First-principles data

We ran scalar-relativistic LDA on the isolated neutral F–Ni diatomic system (lowest-lying state found, central collision (b = 0), energy in the centre-of-mass frame) (remark: not checked against measurements) and found that its distance of closest approach r_0 at E = 1 eV is 1.246 angstrom, its distance of closest approach r_0 at E = 3 eV is 1.209 angstrom, its distance of closest approach r_0 at E = 10 eV is 1.117 angstrom, its distance of closest approach r_0 at E = 30 eV is 0.975 angstrom, its distance of closest approach r_0 at E = 100 eV is 0.765 angstrom and its distance of closest approach r_0 at E = 300 eV is 0.570 angstrom.
When the isolated neutral P–Te diatomic system (lowest-lying state found, central collision (b = 0), energy in the centre-of-mass frame) is calculated with scalar-relativistic CCSD(T) (remark: not checked against measurements), the distance of closest approach r_0 at E = 1000 eV is 0.571 angstrom.
When a homonuclear pair of neutral sulfur atoms in isolation (lowest-lying state found, central collision (b = 0), energy in the centre-of-mass frame) is calculated with scalar-relativistic LDA (remark: not checked against measurements), the distance of closest approach r_0 at E = 1 eV is 1.448 angstrom, the distance of closest approach r_0 at E = 3 eV is 1.407 angstrom, the distance of closest approach r_0 at E = 10 eV is 1.308 angstrom, the distance of closest approach r_0 at E = 30 eV is 1.153 angstrom, the distance of closest approach r_0 at E = 100 eV is 0.912 angstrom and the distance of closest approach r_0 at E = 300 eV is 0.648 angstrom.
When the isolated neutral Pt–Hg diatomic system (lowest-lying state found, central collision (b = 0), energy in the centre-of-mass frame) is calculated with scalar-relativistic CCSD(T) (remark: not checked against measurements), the distance of closest approach r_0 at E = 300 eV is 1.043 angstrom.
When the isolated neutral Cr–Br diatomic system (lowest-lying state found, central collision (b = 0), energy in the centre-of-mass frame) is calculated with scalar-relativistic r²SCAN (remark: not checked against measurements), the distance of closest approach r_0 at E = 1000 eV is 0.555 angstrom and the distance of closest approach r_0 at E = 3000 eV is 0.3871 angstrom.
When the isolated neutral Y–Xe diatomic system (lowest-lying state found, central collision (b = 0), energy in the centre-of-mass frame) is calculated with scalar-relativistic PBE0 (remark: not checked against measurements), the distance of closest approach r_0 at E = 1000 eV is 0.706 angstrom and the distance of closest approach r_0 at E = 3000 eV is 0.500 angstrom.
We ran scalar-relativistic LDA on the isolated neutral Cu–Bi diatomic system (lowest-lying state found, central collision (b = 0), energy in the centre-of-mass frame) (remark: not checked against measurements) and found that its distance of closest approach r_0 at E = 300 eV is 0.912 angstrom, its distance of closest approach r_0 at E = 1000 eV is 0.674 angstrom and its distance of closest approach r_0 at E = 3000 eV is 0.4967 angstrom.
When the isolated neutral P–Kr diatomic system (lowest-lying state found, central collision (b = 0), energy in the centre-of-mass frame) is calculated with scalar-relativistic PBE0 (remark: not checked against measurements), the distance of closest approach r_0 at E = 1000 eV is 0.517 angstrom and the distance of closest approach r_0 at E = 3000 eV is 0.3394 angstrom.